DFT results

We ran r2SCAN on Mg4SnGeO8 [Cm] and found that its E_form is -2.48 eV atom⁻¹. When a sheet of W2Mo3Se10 [Cm] (1 layer) is calculated with r2SCAN+D3(BJ), the E_form is -0.61 eV atom⁻¹. When MgTi2Mo [P4/mmm] is calculated with PET-OMAD-S (machine-learned potential), the E_form is -0.02 eV atom⁻¹. When TaCo5 [Cmmm] is calculated with PBEsol, the E_form is -0.11 eV atom⁻¹.